First-principles data

When P-3m1 SrMg2Sb2(0001) on P63/mmc MoSe2(0001), fit 2 is calculated with r²SCAN+rVV10 with HSE06 band edges, the valence band offset (film relative to the substrate) is 1.17 eV and the conduction band offset (film relative to the substrate) is 1.06 eV. We ran r²SCAN+rVV10 with HSE06 band edges on the CaZrO3 (010)/ZrSe3 (001) interface and found that its valence band offset (film relative to the substrate) is -1.01 eV and its conduction band offset (film relative to the substrate) is 3.67 eV. When the RuSi (100)/ZnWO4 (010) interface is calculated with r²SCAN+rVV10 with HSE06 band edges, the valence band offset (film relative to the substrate) is 3.68 eV and the conduction band offset (film relative to the substrate) is 0.0266 eV. We ran r²SCAN+rVV10 with HSE06 band edges on the Ba2ZnSb2 (010)/CuInS2 (101) interface and found that its valence band offset (film relative to the substrate) is 0.643 eV and its conduction band offset (film relative to the substrate) is 0.0703 eV.